{"formula": "Bi2Si2O7", "sg": "C2/m", "case": "(001) surface, terminated by a half layer of Bi over 3 O", "xc": "DFT (r2SCAN)", "outer atoms move out from slab middle (Bi) [Å]": -0.28}
{"formula": "In4Te3Se", "sg": "P2/c", "case": "(121) surface, terminated by In4Te3Se over In4Te3Se", "xc": "r²SCAN+rVV10", "work function [eV]": 4.50}